[DFT (r2SCAN)] NbV2P in Cmcm: bulk elastic modulus = 214 GPa
[DFT (r2SCAN)] GaInLi2Mg2Rh2 in P-4m2: average partial charge on lithium by Bader partitioning = 0.84 e, average partial charge on magnesium by Bader partitioning = 1.52 e, average partial charge on rhodium by Bader partitioning = -2.01 e, average partial charge on indium by Bader partitioning = -0.39 e, average partial charge on gallium by Bader partitioning = -0.31 e
[DFT (r2SCAN)] Li3NaO6Rh2 in C2/m: rhodium 4d occupation number per atom = 7.0, rhodium 4d band centre (filled states only, Fermi level at zero) = -3.44 eV, oxygen 2p occupation number per atom = 5.0, oxygen 2p band centre (filled states only, Fermi level at zero) = -3.66 eV
[DFT (r2SCAN)] AuScZn2 in Fm-3m: mean Sc Bader volume = 11.0 Å^3, mean Au Bader volume = 23.6 Å^3, mean Zn Bader volume = 14.8 Å^3
[DFT (r2SCAN)] CaMnOSe in Cmc21: stiffness coefficient c11 = 111 GPa, stiffness coefficient c12 = 53.9 GPa, stiffness coefficient c13 = 32.8 GPa, stiffness coefficient c22 = 93.9 GPa, stiffness coefficient c23 = 40.3 GPa, stiffness coefficient c33 = 128 GPa
[DFT (r2SCAN)] H3O6P2Rb in P-1: closest H–O contact distance = 1.01 Å, closest P–O contact distance = 1.50 Å, closest Rb–O contact distance = 2.97 Å
[r2SCAN+rVV10] Ba2PbPuS5 in Cmc2_1: Fermi-level DOS projected onto Ba 5d orbitals (per eV per Ba atom) = 0.015, Fermi-level DOS projected onto Pb 6s orbitals (per eV per Pb atom) = 0.078, Fermi-level DOS projected onto Pb 6p orbitals (per eV per Pb atom) = 0.022, Fermi-level DOS projected onto Pu 6d orbitals (per eV per Pu atom) = 0.015, Fermi-level DOS projected onto Pu 5f orbitals (per eV per Pu atom) = 1.14, Fermi-level DOS projected onto S 3p orbitals (per eV per S atom) = 0.084
[DFT (r2SCAN)] EuLiO6SrTe in Pc: europium site moment = 6.01 Bohr magnetons
[r2SCAN+rVV10] C14H10N2O5Zn in P2/c: mean N Bader volume = 14.1 Å^3, mean H Bader volume = 5.4 Å^3, mean Zn Bader volume = 9.8 Å^3, mean C Bader volume = 9.9 Å^3, mean O Bader volume = 15.8 Å^3
[r2SCAN+rVV10] S8Ti5 in Pm (remark: metallic, and in good metals electrons carry most of the heat): Pugh ratio (K/G) = 1.77, longitudinal sound velocity = 5.21 km/s, transverse acoustic velocity = 2.96 km/s, v_m = 3.29 km/s, Debye temperature = 373 K, κ_min = 0.90 W/m·K
[DFT (r2SCAN)] La2SnSi2 in P4/mbm, 119Sn Mössbauer spectrum: chemical isomer shift of tin relative to SnO2 or CaSnO3 = 2.37 mm/s, tin quadrupole splitting Δ = 1.92 mm/s, Sn-site V_zz = -23.1 ×10²¹ V/m², asymmetry parameter of the electric field gradient at Sn = 0.00
[DFT (r2SCAN)] Cu11NiY in C2/m: bulk elastic modulus = 143 GPa